Si(100)-(2×1):Cl with one Cl on each dimer atom, etch step (*Si)2(*SiCl)SiCl + Cl(g) → (*Si)(*SiCl)SiCl2 + *Si• (Cl• breaking the Si-Si back bond), 1.18 nm^2 surface supercell; r²SCAN+rVV10 (remark: not checked against measurements; its electronic state is in doubt; other bonds change too; without the halogen atom's spin-orbit coupling); reaction energy relative to the separated reactants -1.44 eV
clean (100)-oriented TiN surface, reaction [C4H4N]* + MoO2Cl2 → Cl* + [C4H4N]MoO2Cl* at a full inhibitor layer of pyrrole (bound by pyrrole → C4H4N* + ½ H2; 3.9 per nm²), simulation cell cross-section 1.78 nm²; r²SCAN+rVV10 (remark: not checked against measurements; other bonds change too); energy of the adsorbed products relative to the separated reactants -1.93 eV
the reaction MoCp(CO)2(NO)* → MoCp(CO)(NO)* + CO* on Mo(321); rev-vdW-DF2 (remark: this method puts whole depositions too far uphill); reaction energy with each species adsorbed separately -0.23 eV
CH$_3$CCCCH$_3$(ads) → CH$_3$CC(ads) + CH$_3$C(ads) on RuAl(100) with Al termination; r²SCAN+rVV10//rev-vdW-DF2 (remark: not checked against measurements); reaction energy with each species adsorbed separately 1.19 eV